Vacancy-mediated rhodium diffusion in cubic TiC (Fm-3m) (substitutional on the Ti site, paired with V_Ti) was studied in RPBE on r2SCAN geometries (remark: not checked against measurements; an upper bound; a lower path may be missing; activation energies built on it missed their lab check), where its barrier to long-range 3D migration equals 5.22 eV and its highest transition-state energy among the impurity hops, referenced to the ground-state impurity–vacancy complex equals 4.14 eV.
Within RPBE on r2SCAN geometries, vacancy-mediated manganese diffusion in trigonal Al3Ni2 (P-3m1) (substitutional on the Al site, paired with V_Al) (remark: not checked against measurements; an upper bound; activation energies built on it missed their lab check) is found to have a migration barrier within the (001) plane of 0.65 eV, an upper bound on the barrier to 3D long-range migration, Em of 1.02 eV and a highest transition-state energy among the impurity hops, referenced to the ground-state impurity–vacancy complex of 0.63 eV.
Vacancy-mediated potassium diffusion in hexagonal WC (P-6m2) (substitutional on the W site, paired with V_W) was studied in optB86b-vdW on r2SCAN geometries (remark: not checked against measurements; activation energies built on it missed their lab check), where its migration barrier within the (001) plane equals 4.75 eV, its upper bound on the barrier to 3D long-range migration, Em equals 4.75 eV and its highest transition-state energy among the impurity hops, referenced to the ground-state impurity–vacancy complex equals 1.60 eV.
diffusion of the pair of substitutional Sn and a vacancy on Cu sites along the (211) twin boundary in θ-CuAl2 was studied in RPBE (remark: not checked against measurements; the defect's lowest form includes an antisite, and might come apart; a path might leave an antisite behind; a lower path may exist), where its diffusion barrier along [01-1] equals 1.40 eV, its Ea for in-plane migration perpendicular to [01-1] equals 1.40 eV, its lowest-direction migration energy relative to bulk equals 0.22 eV and its migration barrier in the easiest direction minus the bulk's, plus the segregation energy equals -0.31 eV.
Within optB86b-vdW on r2SCAN geometries, Os migration by the interstitial mechanism in V2N (P-31m) (remark: not checked against measurements) is found to have a migration barrier within the (001) plane of 2.12 eV, a barrier to long-range 3D migration of 2.92 eV and a dissolution energy of Os at the rate-limiting saddle point (reference: bulk osmium) of 7.43 eV.
Manganese hopping between interstitial positions in monoclinic ZrO2 (path: the lowest for long-range travel along one line, charge +2) was studied in r²SCAN (remark: a change of spin could lower the barrier; not checked against measurements), where its migration barrier Em equals 3.15 eV.
Within r²SCAN, vacancy-mediated chromium diffusion in hexagonal Hf (P63/mmc) (substitutional on the Hf site, paired with V_Hf) (remark: not checked against measurements) is found to have a migration barrier within the (001) plane of 0.85 eV, an upper bound on the barrier to 3D long-range migration, Em of 0.90 eV, a highest transition-state energy among the impurity hops, referenced to the ground-state impurity–vacancy complex of 0.85 eV and a solute–vacancy binding enthalpy at 0 K (positive when the pair is bound) of 0.03 eV.
Nickel hopping between interstitial positions in cubic W (Pm-3n) was studied in PBEsol on r2SCAN geometries (remark: not checked against measurements; activation energies built on it missed their lab check), where its barrier to long-range 3D migration equals 0.60 eV.
Within GGA-PBEsol, diffusion of the interstitial N along the coincidence interface of tetragonal MoSi2(110) with N-terminated WC-type TaN(0001) (commensurate 4:9 interface supercell, rotated 0.1°, TaN strained 2.8%/2.5%) (remark: the same calculation in r2SCAN missed its lab check; an idealized interface; some host atoms leave their sites in the lowest form) is found to have a diffusion barrier along [-111] of 1.81 eV, an Ea for in-plane migration perpendicular to [-111] of 1.81 eV, a lowest-direction migration energy relative to bulk of 0.87 eV and a migration barrier in the easiest direction minus the bulk's, plus the segregation energy of -2.44 eV.
Within RPBE on r2SCAN geometries, Zn migration by the interstitial mechanism in TaN (P-6m2) (remark: not checked against measurements) is found to have a migration barrier within the (001) plane of 2.47 eV, an upper bound on the barrier to 3D long-range migration, Em of 4.14 eV and a dissolution energy of Zn at the rate-limiting saddle point (reference: bulk zinc) of 11.99 eV.
Within RPBE, diffusion of the pair of substitutional Zn and a vacancy on Al sites in bulk L12 Al3Sc (remark: not checked against measurements) is found to have a migration activation energy of 0.93 eV.
Vacancy-mediated iridium diffusion in cubic AlRu (Pm-3m) (substitutional on the Ru site, paired with V_Ru) was studied in PBEsol on r2SCAN geometries (remark: not checked against measurements; activation energies built on it missed their lab check), where its barrier to long-range 3D migration equals 2.73 eV and its highest transition-state energy among the impurity hops, referenced to the ground-state impurity–vacancy complex equals 2.73 eV.